compound & symmetry & case & functional & remark & result \\
\hline
gas-phase dissociative ionization e⁻ + GaMe2(OH) → GaMe2⁺ + OH + 2 e⁻ & - & - & ωB97M-V//ωB97X-D3(BJ) & not checked against measurements & thermochemical threshold energy at 0 K 10.53 eV \\
the gas-phase dissociative electron attachment e⁻ + Si(SiH3)3 → Si(SiH3)2⁻ + SiH3 & - & - & CCSD(T)//ωB97X-D3(BJ) & not checked against measurements & thermochemical threshold energy at 0 K 0.60 eV \\
amorphous InGaZnO$_{4}$ with a low mass density of 5.53 g cm⁻³ & - & O atom (neighbours Ga at 1.83 Å (which has 4 O), Zn at 2.00 Å (5 O), In at 2.12 Å (4 O); 2.41 Å from the defect) at an O vacancy holding one H (charge 0; as H on metal; the missing O was bonded to 1 In and 2 Ga; nearest metals Ga at 1.7 Å, In at 2.3 Å, Ga at 2.5 Å, Ga at 3.5 Å and Zn at 3.6 Å) & HSE06 on r²SCAN geometries & a learned potential made the glass; it may ionize in a larger cell; this form is never the stable one in HSE06 & net s spin on the atom (in its PAW sphere) 0.006 electrons; net p spin on the atom (in its PAW sphere) 0.050 electrons \\
α-quartz SiO2 & P3221 & interstitial Au, charge 0, spin 1/2, about C1 symmetry, nucleus: Si with 4 O at 1.62 to 1.71 Å and 1 Au at 2.42 Å, 2.42 Å from the atom with the most spin & HSE & this charge is never the stable one; the isotropic part lacks core polarization & isotropic ²⁹Si hyperfine coupling a -53.6 MHz; axial ²⁹Si hyperfine coupling b (A∥ = a + 2b) -7.44 MHz \\
Zn and Ti co-doped wurtzite Al$_{0.75}$Sc$_{0.25}$N (8.33% and 8.33% of cation sites, respectively) & - & 0 GPa, Al$_{28}$Sc$_{12}$Ti$_{4}$Zn$_{4}$N$_{48}$ quasirandom supercell, single configuration, one polar domain & GGA-PBEsol & not checked against measurements & piezoelectric constant e33 2.59 C/m²; piezoelectric constant e31 -0.69 C/m²; piezoelectric constant e15 -0.24 C/m²; piezoelectric constant e31,f of a clamped film -2.45 C/m² \\
cubic diindium trioxide & - & defect pair of a vacancy on the indium sublattice and substitutional hafnium on the indium site, defect charge -2, sites: In (6 × O at 2.18 Å) and In (6 × O at 2.13–2.23 Å) & r²SCAN & such values missed their lab check & initial-state O 1s binding-energy shift from the perfect crystal (one atom 1.5 Å from the defect's centre) -1.14 eV; initial-state O 1s binding-energy shift from the perfect crystal (one atom 1.6 Å from the defect's centre) -1.25 eV; initial-state O 1s binding-energy shift from the perfect crystal (one atom 2.8 Å from the defect's centre, the lower in value of 2 sorts there) -1.50 eV; initial-state O 1s binding-energy shift from the perfect crystal (one atom 2.8 Å from the defect's centre, the higher in value of 2 sorts there) -0.66 eV; initial-state O 1s binding-energy shift from the perfect crystal (one atom 2.9 Å from the defect's centre) -0.70 eV; initial-state O 1s binding-energy shift from the perfect crystal (one atom 3.1 Å from the defect's centre) -1.52 eV \\
*CH$_{3}$NH$_{2}$ decomposition to *CH$_{3}$ + *NH$_{2}$ over the Ni/Si-terminated (010) facet of NiSi (lattice constants b < a < c) & - & - & harmonic transition-state theory on r²SCAN+rVV10//rev-vdW-DF2 & the same calculation in rev-vdW-DF2 missed its lab check on barriers & log10 of the forward rate constant in s⁻¹ (200 °C) -7.4; log10 of the forward rate constant in s⁻¹ (300 °C) -3.7; log10 of the forward rate constant in s⁻¹ (400 °C) -1.1; log10 of the backward rate constant in s⁻¹ (300 °C, per site at unit coverages) -13.0; log10 of the reaction probability per collision from the gas (300 °C) -6.9 \\
CH$_{3}$NH* → CH$_{3}$* + NH* on Si-terminated PtSi(011) (b < a < c) & - & - & harmonic transition-state theory on RPBE//rev-vdW-DF2 & the surface itself rearranges & log10 of the backward rate constant in s⁻¹ (300 °C, per site at unit coverages) -12.0 \\
dissociation of surface-bound cyclo[CH$_{2}$CH$_{2}$CH$_{2}$CH$_{2}$CH$_{2}$CH] into cyclo[CH$_{2}$CH$_{2}$CH$_{2}$CH$_{2}$CHCH]* and H* on RuAl(100) terminated by Al & - & - & rev-vdW-DF2 & not checked against measurements & reaction energy (each species adsorbed separately) 0.52 eV \\
baddeleyite-type hafnium(IV) oxide & - & interstitial hafnium, spin state with total moment 1 μB for defect charge +3 and 0 μB for defect charge +2 & HISS & such values missed their lab check & emission width at 0 K (electron capture at charge +3) 0.42 eV \\
indium gallium oxide (amorphous, 1 In per 5 Ga) & - & 14 non-hydroxyl O atoms (those within 4 Å of the defect) at interstitial H (charge +1; as a hydroxyl; nearest metals Ga at 2.5 Å, Ga at 2.5 Å, Ga at 2.7 Å, Ga at 2.8 Å and Ga at 3.1 Å) & r²SCAN & not checked against measurements; a learned potential made the glass; without the cell's charged background, about 0.2 eV higher per unit of positive charge & mean initial-state O 1s binding-energy shift (relative to the same atoms without the defect) 0.23 eV \\
surface reaction SiF$_{2}$I* → SiFI* + F* on the Si-terminated MnP-type RhSi(011) surface (axes b < a < c) & - & - & optB88-vdW//rev-vdW-DF2 & not checked against measurements & reaction energy (each species adsorbed separately) -0.37 eV \\
O at the 52.2° Σ75 (3 -4 0)/(2 -11 10) asymmetric GB in bcc Mo & - & minimum-energy arrangement found, solute density 1.34 atoms nm⁻² & PBEsol + Landauer transport & the same calculation in r2SCAN missed its lab check on pure metals' clean boundaries & specific resistance added to the clean boundary's 0.050 fΩ m²; specific resistance 0.957 fΩ m²; mean electron reflection probability (incident from the (3 -4 0) grain) 54.1 %; mean electron reflection probability (incident from the (2 -11 10) grain) 53.4 %; Landauer conductance per area 0.5621 ×10¹⁵ S/m² \\
Pt (single atom) / free-standing pristine 1L 1T-PtSe$_{2}$ & - & at the first-order saddle point of the penetration path & r²SCAN+rVV10 & - & distance from the sheet's mid-plane 0.43 Å; Bader charge of Pt -0.02 e; Hirshfeld moment of Pt 0.00 μB; net spin moment 0 μB; shortest Pt-Se distance 2.38 Å; shortest Pt-Pt distance 2.58 Å \\
TiN(111), with a full layer of O in the places of the next N, and H on one O in three & - & F atom (bonded to Ti of the surface) of adsorbed atomic F, coverage 1.08 per nm² & PBEsol ΔSCF on r²SCAN+rVV10 geometries & not checked against measurements; an idealized termination; a bond of the surface opens; the hole is probably overscreened in this small cell & core-level F 1s binding-energy shift (relative to F bonded to H in gaseous HF, after adding the adsorbate-free surface's work function) -5.51 eV \\
amorphous indium gallium zinc oxide with an atomic ratio of In:Ga:Zn = 1:4:1 & - & O atom (neighbours Ga at 1.87 Å (which has 4 O), Ga at 1.87 Å (4 O), Ga at 2.00 Å (4 O); 4.96 Å from the defect) at an O vacancy holding one H (charge 0; as H on metal; the missing O was bonded to 1 In, 2 Ga and 1 Zn; nearest metals Ga at 1.8 Å, Zn at 2.1 Å, In at 2.3 Å, Ga at 2.5 Å and Ga at 3.5 Å) & LAK on r²SCAN geometries & not checked against measurements; a learned potential made the glass; it may ionize in a larger cell; this form is never the stable one in HSE06 & isotropic ¹⁷O hyperfine coupling -133 MHz; principal ¹⁷O hyperfine value (smallest in size) -126 MHz; principal ¹⁷O hyperfine value (middle in size) -127 MHz; principal ¹⁷O hyperfine value (largest in size) -147 MHz \\
gas-phase reaction ZnH(nPr) → ZnH + nPr & - & - & r²SCAN-D4//PBE0-D3(BJ) & the same calculation in ωB97M-V missed its lab check & bond dissociation enthalpy at 298 K 262.5 kJ/mol \\
N vacancy in the near-interface region of SiO$_{2}$ on polar-face GaN & - & interface 1: Ga-polar GaN(0001) against SiO$_{2}$, site 1.3 Å into GaN with 4 Ga neighbours & r²SCAN & one site in one model; the defect moves or rebonds away from this site; includes a wider rearrangement of the stack; not converged with the cell's size; the same calculation in HSE06 missed its lab check & transition level above valence band of GaN (+3/+1) 1.22 eV \\
the gas-phase dissociative ionization e⁻ + GeF3(OH) → GeF3⁺ + OH + 2 e⁻ & - & - & CCSD(T)//ωB97X-D3(BJ) & not checked against measurements & thermochemical threshold energy at 0 K 14.59 eV \\
AlN:Nd (16.7 cat%), layered hexagonal structure with the layers fixed flat & - & fully relaxed Al$_{40}$Nd$_{8}$N$_{48}$ supercell, one special quasi-random structure & GGA-PBEsol & not checked against measurements & energy relative to the wurtzite phase 250.6 meV per formula unit \\
reaction Ir(EtCp)(chd)* → Ir(cyclo[C(CHCH3)CHCHCHCH])(chd)* + H* on Ir(211) precovered with 7.7 O per nm² & - & 1.82 nm² cell, chd: 1,3-cyclohexadiene & harmonic transition-state theory on RPBE//rev-vdW-DF2 & DFT didn't follow the whole path; may be too fast, as any rise to the separated fragments isn't counted & log10 of the forward rate constant in s⁻¹ (200 °C) -19.0; log10 of the forward rate constant in s⁻¹ (300 °C) -13.9; log10 of the forward rate constant in s⁻¹ (400 °C) -10.3; log10 of the reaction probability per collision from the gas (300 °C, if the layer doesn't block it) -32.5 \\
InAs:Mg (F-43m, [Mg] = 1.1×10²¹ cm⁻³, 6.25% of the In sublattice) & - & without spin-orbit coupling, r2SCAN+rVV10 cell size and shape kept as before doping, periodically spaced neutral dopants & LAK on r²SCAN geometries & the same calculation in HSE06 missed its lab check & computed change in the band gap on doping (between the host-like band edges) 0.137 eV \\
β-gallium sesquioxide & - & carbon in an interstitial position, spin state with total moment 0 μB for defect charge +4 and 1 μB for defect charge +3 & HSE & one charge is never the lowest (negative U); such energies were too low in their lab check & vertical photoionization energy (electron release from charge +3) 3.76 eV \\
homogeneous gas reaction GeCl$_{4}$ + SiCl$_{3}$ → GeCl$_{3}$ + SiCl$_{4}$ (abstraction route) & - & - & transition-state theory with Eckart tunneling on PW6B95-D3(BJ)//ωB97X-D3(BJ) & - & log10 of the rate constant in cm³ molecule⁻¹ s⁻¹ (100 °C, high-pressure limit) -16.1; log10 of the rate constant in cm³ molecule⁻¹ s⁻¹ (200 °C, high-pressure limit) -15.7; log10 of the rate constant in cm³ molecule⁻¹ s⁻¹ (300 °C, high-pressure limit) -15.4; log10 of the rate constant in cm³ molecule⁻¹ s⁻¹ (400 °C, high-pressure limit) -15.2 \\